Calculated properties

PbSnGeCSi8 (P1, No. 1) was studied in HSE06 hybrid DFT, where its ΔH_mix relative to SnPbGe2Si8 (P1) and SnPbC2Si8 (P1) equals 22.14 meV per atom.